DFT results

h-BN, nitrogen–magnesium defect pair (NB–MgB), C1-symmetric configuration, charge +1, at the experimental lattice / DFT-r2SCAN / bond length N-N (the shortest at the defect): 1.273 Å / net spin moment: 0 μB